Calculated properties

Li2MgSi in F-43m, Pb substituting for Li (next to 4 Li and 4 Si), 1 in 32 by mBJ (remark: doubtful) → total magnetic moment per cell 0.249 μB, maximum local spin moment 0.019 μB
BiRaO2I in Cmcm, Se substituting for I, 1/8 substitution by SOGGA → total magnetic moment per cell 1 μB
Pd6FeW in P4/mmm, Cu substituting for Fe, 1/4 substitution by HSEsol → total magnetic moment per cell 14.01 μB, maximum local spin moment 3.910 μB
Zn2MnO3 in Cc, neutral Mn vacancy, periodic cell with 36 atoms by DFT-PBEsol (remark: doubtful: it relaxed to a cell whose proportions differ from the given one's by over 8%) → total magnetic moment per cell 3.001 μB, maximum local spin moment 3.857 μB
Ni2GeO4 in Fd-3m, Zn substituting for Ge, 1/4 substitution by mBJ → total magnetic moment per cell 14 μB, maximum local spin moment 1.745 μB
sodalite-type Mg4P6N12S, Sb substituting for Mg, 1/8 substitution by DFT (r2SCAN) → total magnetic moment per cell 1 μB, maximum local spin moment 0.282 μB
Hf2N2Se in P63/mmc, Ge substituting for N, 1 in 16 by PBE0-1/3 → total magnetic moment per cell 1 μB, maximum local spin moment 0.229 μB
Ba3SiO5 in I4/mcm, Fe substituting for Si, 1/4 substitution by mBEEF → total magnetic moment per cell 4 μB, maximum local spin moment 3.174 μB